Computed values

* 1T-NbSe2 (P-3m1): r2SCAN+D3(BJ) B$_0$ 43 GPa; vs expt.: NbSe2 (P63/mmc): bulk modulus 41 GPa
* rhombohedral FeGa$_2$BiO$_6$ (R3), fixed BiIn$_2$FeO$_6$ cell: MACE-MPA-0 (machine-learned potential) (remark: doubtful) B$_0$ 101 GPa